DFT results

Crystal & System & Theory & Remark & Energy change from the bare film (per HCl taken up, negative if favorable) [eV] \\
\hline
a free-standing (112) film of 8 cation layers cut from tetragonal (P42/nmc) Hf0.5Zr0.5O2 & indexed on a 3.6 × 3.6 × 5.2 Å cell, Hf and Zr in alternate planes, with 1 HCl taken up on each face per 37 Å² cell & PBEsol on r2SCAN+rVV10 geometries & not checked against measurements; it may have no barrier to the lower form; rough, as the bare film leaves this phase; only metastable & -1.976 \\